DFT results

- Cd-doped polar orthorhombic Hf0.5Zr0.5O2 (Pca2₁) with Cd on 9.38% of cation sites and charge-compensating vacancies on 4.69% of O sites, stress-free, one quasi-random Zr15Hf14Cd3O61 cell, single domain, axis 1 the long one and 3 along the polarization as counted from fluorite: HSE06 (remark: not checked against measurements; the polar phase is strongly distorted; a more distorted form of the stress-free polar phase is lower) C44 61 GPa, C55 39 GPa, C66 68 GPa
- polar orthorhombic (Pca21) Hf0.5Zr0.5O2 with La on 12.5% of the cation sites, Ge on 6.25% of the cation sites and compensating vacancies on 3.12% of the O sites, stress-free, one quasi-random Hf13Zr13La4Ge2O62 cell, single domain, axis 1 the long one and 3 along the polarization as counted from fluorite: LDA (remark: not checked against measurements; the polar phase is strongly distorted) C44 55 GPa, C55 45 GPa, C66 85 GPa